Simulation summary

Compound	Symmetry	Functional	Magnetic moment per atom [Bohr magnetons per atom]
H2TeO4	P21	r2SCAN+rVV10	0.00
beta-K2SO4-type Tl2SeO4	-	HSE06 hybrid DFT	0.00
yttrium platinum antimonide YPtSb	F-43m	HSE06 hybrid DFT	0.00
lead oxide Pb2O3	P21/c	r2SCAN+rVV10	0.00